| crystal | space group | functional | remark | result |
|---|---|---|---|---|
| tetragonal Cu2Rh5Mn | I4/mmm | r²SCAN | doubtful | Hill shear modulus 93.88 GPa; E_Hill 245.6 GPa; elastic modulus C11 309.6 GPa; elastic modulus C12 171.6 GPa; elastic modulus C13 176.4 GPa; elastic modulus C33 257.9 GPa |
| FeCoPd4Ni10 | C2/m | EAM (force field) | - | Hill shear modulus 40.69 GPa; E_Hill 112.5 GPa; ω_max(Γ) of the simulation cell 300.8 cm-1; mixing energy relative to CoPd2Ni5 and FePd2Ni5 in the Immm structure -0.394 meV/atom; νH 0.382; isotropic aggregate VP 4.738 km/s |
| rhombohedral ZnHg4Se2Te3 | R3m | GGA-PBEsol | - | Hill shear modulus 14.50 GPa; E_Hill 39.34 GPa; elastic modulus C11 66.53 GPa; elastic modulus C12 35.06 GPa; elastic modulus C13 32.22 GPa; elastic modulus C33 78.33 GPa |
| tetragonal InAgSiSe4 | I-4 | GGA-PBEsol | - | Hill shear modulus 19.18 GPa; E_Hill 48.67 GPa; elastic modulus C11 52.09 GPa; elastic modulus C12 27.54 GPa |